DFT results

Compound	Space group	System	measured	Theory	Remark	Result
SnO	Pmn21	sheet, 2 layers	SnO (P4/nmm): electron affinity = 3.8 eV (printed film about 4 nm thick, UPS)	r2SCAN+rVV10	-	conduction band minimum below the vacuum level 3.1 eV
IrCo6	R-3	-	-	PET-OMat-S (machine-learned potential)	-	GH 93.13 GPa; polycrystalline Young's modulus (Hill) 234.2 GPa; C11 316.1 GPa; C12 96.80 GPa; C13 68.81 GPa; C33 346.6 GPa
hafnium(IV) silicate (110) surface	I41/amd	slab thickness = 11.7 Å	-	DFT-PBE	-	ionisation energy 7.9 eV
MgMnN2	I-42d	-	-	DFT (LDA)	doubtful	DOS within ~0.4 eV of EF 0.592 states/eV per atom
B20 RuGe	P213	(001) surface, 4.8 Å film	-	DFT-PBEsol	-	work function 4.8 eV
manganese bismuthide (10-10) surface	P63/mmc	slab thickness = 11.2 Å	bulk MnBi (low-temperature phase, NiAs type, P63/mmc): band gap = 0 eV (metallic, no gap)	DFT-PBE	-	theoretical band-gap energy 0.0 eV
MnCoPtNi	Imma	-	-	DFT-PBEsol	-	E_f -0.1 eV atom⁻¹
fluorite-type CoSi2	Fm-3m	(111) surface, 6.1 Å film	-	DFT (LDA)	doubtful: it includes the strain energy of another functional's geometry	E_surf 1.7 J/m^2